Compound  Symmetry  Case  Theory  Remark  Calculated band gap [eV]  experiment
VMoC  P3m1  -  HSE06  -  0.00  VMoC (hexagonal): band gap = 0 eV (a metal, no gap)
Al4GaP3As2  Cm  (010) surface, 7.8 Å film  r²SCAN  -  1.66  -
barium aluminum germanide BaAl2Ge2  I4/mmm  (101)-oriented surface, film thickness 16.1 Å  HSE06  -  0.00  -
strontium gallium sulfide SrGa2S4  I422  -  HSE12  -  4.27  SrGa2S4 (orthorhombic, Fddd): band gap = 4.4 eV
GdPd2Ga2Si  Cmmm  -  optB88-vdW+U  -  0.00  -
LaIr2GaGe  P4/nmm  (100) surface, 10.5 Å film  HISS  -  0.00  -
copper zinc oxide Cu2ZnO3  Pmmn  -  HSE06  -  0.00  -
MgMnBi2S4Br2  C2/m  (010)-oriented surface, film thickness 7.8 Å  r²SCAN  not the ground state  1.72  -
WMoS2Te2  P2/m  2D slab, 1-layer  GW (G0W0 from r²SCAN)  -  2.08  -
Ge4S2SeTe  R3m  (11-20) surface, 3.9 Å film  HSE06  -  1.62  -
titanium ruthenium cobalt germanide TiRuCoGe  F-43m  (110)-oriented surface, film thickness 8.4 Å  HSE06  -  0.00  -
iron germanide Fe9Ge  C2/m  (010)-oriented surface, film thickness 6.0 Å  PBEsol  -  0.00  -
kesterite Cu2ZnSiS4  I-4  -  r²SCAN  -  2.06  Cu2ZnSiS4 (orthorhombic, wurtzite-derived, Pmn21): band gap = 2.94 eV
LaCo2Ga5  Immm  (100) surface, 6.0 Å film  BEEF-vdW  -  0.00  -
tantalum rhodium silicide TaRhSi  Pnma  -  r²SCAN  -  0.00  -
TaMoS2Te2  Pm  -  OFR2  -  0.00  -
Hf-Fe-Cu compound Hf3Fe2Cu  P4/mmm  -  HSE06  -  0.00  -
Sr-Co-Ga compound SrCo2Ga2  P4/nmm  -  HISS  -  0.00  -
Zn2Si2AsP3  C2  -  evGW@r²SCAN  -  1.96  -
Fe5Pt3PdNi  P4mm  (110) surface, 5.6 Å film  r²SCAN  -  0.00  -
Sc-Ag-Ga compound Sc2AgGa2  P4/mbm  (100)-oriented surface, film thickness 10.1 Å  HSE06  -  0.00  -
Ta-Ni-Al compound Ta2Ni3Al  P6_3/mmc  -  v2-sregTM  -  0.00  -
Mg4Au3Ga  P4/mmm  -  PBEsol  -  0.00  -
Pt4Cu5Ge  P-1  (001) surface, 11.5 Å film  LDA  -  0.00  -
BaSr4O5  C2/m  -  r²SCAN  -  3.41  -
yttrium oxide Y2O3  -  (001)-oriented film, ~13 Å thick  PBEsol+SOC  -  2.46  -
Zr-Ga compound Zr5Ga3  -  (101)-oriented film, ~7 Å thick  HSE12s  -  0.00  -
Pt3Pd  P63/mmc  (0001) surface, 4.6 Å film  PBEsol  -  0.00  -
LaRhGa4SiGe  P4mm  -  PBEsol  -  0.00  -
gadolinium palladium silicide GdPd2Si3  P6/mmm  -  r²SCAN  -  0.00  -
Ti4AuIn3  P4/mmm  (110) surface, 8.3 Å film  HISS  -  0.00  -
ordered HgSe0.5Te0.5  Pmn2_1  (110)-oriented surface, film thickness 8.0 Å  r²SCAN  -  1.39  -